First-principles data

At the PBE0 level, KAg₃CdC₆N₆ (space group P312) (ε_biax = +1.5% in the (0001) plane) shows a theoretical band gap of 4.39 eV.
At the PBEsol level, Al7P2AsSb4 (space group R3m) shows a theoretical band gap of 0.29 eV.
According to r2SCAN, TiAuAl (space group P6₃/mmc) has a theoretical band gap of 0.00 eV.
According to DD-PBE0, NaSrTiNbO₆ (space group F4̄3m) has a theoretical band gap of 3.10 eV.
At the HSE06 level, hexagonal-diamond Ge (space group P63/mmc) (+1.5% biaxial strain in the (11-20) plane) shows a theoretical band gap of 0.33 eV.
According to LDA, Cr₃Au₅ (space group Cmmm) (external pressure of 6 GPa) (remark: not the ground state) has a theoretical band gap of 0.00 eV.
According to HSE06, CdB₂O₄ (space group I4/m) has a theoretical band gap of 4.31 eV.
According to SOGGA, phenanthrene (C₁₄H₁₀) (external pressure of 1 GPa) has a theoretical band gap of 2.76 eV.
At the HSE06 level, Al₂InAs₃ (space group Cmc2₁) (+0.75% uniaxial strain parallel to [001]) shows a theoretical band gap of 1.93 eV.
According to PBEsol, BaBi₂ (space group Fd3̄m) has a theoretical band gap of 0.00 eV.
According to DD-RSH-CAM, BaAg2SiO3Se (space group Cmm2) has a theoretical band gap of 2.11 eV.
According to HSE06+D3(BJ), FeSCl₇ (space group P1) has a theoretical band gap of 3.37 eV.